First-principles data

monoclinic Cu1 F3 (C2/m), -2.4% biaxial strain in the (001) plane by r2SCAN+D3(BJ) (remark: doubtful) -> c 4.799 Å, out-of-plane strain normal to (001) 1.584 %